First-principles data

## Sc in place of one Ir atom 0.3 Å below the Al/Ir-terminated IrAl(110) surface
rev-vdW-DF2 results
height of Sc above the clean surface's top atoms: 0.25 Å
displacement of Sc from the lattice site: 0.50 Å
distance from Sc to the nearest Ir: 2.74 Å
distance from Sc to the nearest Al: 2.89 Å
Bader charge of Sc: 1.38 e
largest displacement of a host atom: 0.32 Å

## one scandium atom incorporated substitutionally on the silicon sublattice of TiSi₂ (C54 phase) 2.8 Å below the Si/Ti-terminated (131) surface, axes a < b < c
rev-vdW-DF2 results
height of Sc above the clean surface's top atoms: -2.80 Å
displacement of Sc from the lattice site: 0.05 Å
distance from Sc to the nearest Si: 2.65 Å
distance from Sc to the nearest Ti: 2.71 Å
Bader charge of Sc: 1.16 e
largest displacement of a host atom: 0.25 Å

## Sc_Ti defect 0.8 Å beneath the Si/Ti-terminated (210) surface of TiSi, axes b < c < a
rev-vdW-DF2 results
height of Sc above the clean surface's top atoms: -0.67 Å
displacement of Sc from the lattice site: 0.17 Å
distance from Sc to the nearest Si: 2.65 Å
distance from Sc to the nearest Ti: 3.19 Å
Bader charge of Sc: 1.33 e
largest displacement of a host atom: 0.13 Å

## one Sc atom filling a single Si vacancy in the top atomic layer of the Si-terminated (021) facet of ZrSi₂, axes c < a < b
rev-vdW-DF2 results
height of Sc above the clean surface's top atoms: 0.54 Å
displacement of Sc from the lattice site: 0.74 Å
distance from Sc to the nearest Si: 2.69 Å
distance from Sc to the nearest Zr: 3.01 Å
Bader charge of Sc: 0.93 e
largest displacement of a host atom: 0.28 Å

## substitutional Sc atom in the topmost atomic layer of the stepped Ir(211) surface
rev-vdW-DF2 results
remark: run without spin, though it may be magnetic
height of Sc above the clean surface's top atoms: 0.27 Å
displacement of Sc from the lattice site: 0.33 Å
distance from Sc to the nearest Ir: 2.72 Å
Bader charge of Sc: 1.49 e
largest displacement of a host atom: 0.09 Å

## one Sc dopant at a first-layer Ti lattice site of the Ti(0001) slab
rev-vdW-DF2 results
remark: magnetic, but relaxed without spin
height of Sc above the clean surface's top atoms: 0.59 Å
displacement of Sc from the lattice site: 0.59 Å
distance from Sc to the nearest Ti: 3.01 Å
Bader charge of Sc: 0.73 e
largest displacement of a host atom: 0.09 Å